1. Al(CH3)2F adsorbed on Al-terminated γ-TiAl(110): rev-vdW-DF2 (remark: this method missed its lab check on binding energies) harmonic ΔG_ads at 200 °C, 10 Pa 0.00 eV, harmonic ΔG_ads at 300 °C, 10 Pa 0.28 eV, harmonic ΔG_ads at 400 °C, 10 Pa 0.56 eV